Task: estimate the r2SCAN+rVV10 result for H2S adsorbed on bare WC(0001), ending in W (coverage 1.14 per nm², reacted: split into S (on W) and 2 × H (on W), 2 S-H bonds opened) (remark: this method missed its lab check; other products may be lower).
Answer: reactive adsorption energy from the gas (negative if exothermic) -5.58 eV

Q: What does PBEsol give for the solute Mn on the (111) surface of Cu (space group Fm-3m) (unreconstructed, with the A step (close-packed, with a square microfacet), on the vicinal (557) surface with terraces 12.4 Å wide, one Mn per 7.6 Å of step) (remark: not checked against measurements; the binding is too near zero to tell its sign)?
A: The energy gain on moving from the preferred terrace site to the preferred step site (positive if more stable at the step) is 0.03 eV, the change in step formation energy per unit length when Mn moves from a terrace site to a step site is -4 meV/Å, the log₁₀(θ_step/θ_terrace) for the most favorable step and terrace sites in the dilute Boltzmann limit at 25 °C is 0.6, the log₁₀(θ_step/θ_terrace) for the most favorable step and terrace sites in the dilute Boltzmann limit at 200 °C is 0.4 and the log₁₀(θ_step/θ_terrace) for the most favorable step and terrace sites in the dilute Boltzmann limit at 400 °C is 0.3.

Q: What does PBEsol give for tetragonal (P42/nmc) Hf0.5Zr0.5O2 with Ga on 12.5% of the cation sites and compensating vacancies on 3.12% of the O sites (clamped to the polar phase's (111) plane at 0% biaxial strain, in its own lowest orientation, one quasi-random Hf14Zr14Ga4O62 cell) (remark: not checked against measurements; the tetragonal cell is distorted, and is tetragonal only on average)?
A: The mean high-frequency relative permittivity is 5.19.

Task: estimate the ωB97M(2) with measured sublimation enthalpies result for the reaction Ru(CH2CHCHCH2)(PhEt)(g) + 14/5 N2H4(g) → Ru(s) + 4/5 PhEt(g) + 28/5 HCN(g) + 34/5 H2(g) (PhEt: ethylbenzene) (remark: the same calculation in ωB97M-V missed its lab check).
Answer: ΔH_rxn(298 K) 3.68 eV